Calculated properties

| compound | symmetry | functional | DOS within ~0.2 eV of E_F [states/eV per atom] | spin polarisation of the electronic states near the Fermi level [%] | largest local spin magnetic moment μ_spin [μ_B] |
|---|---|---|---|---|---|
| Mo₃MnGa₂C₂ | P3m1 | DFT-PBEsol | 0.493 | -34.80 | 1.703 |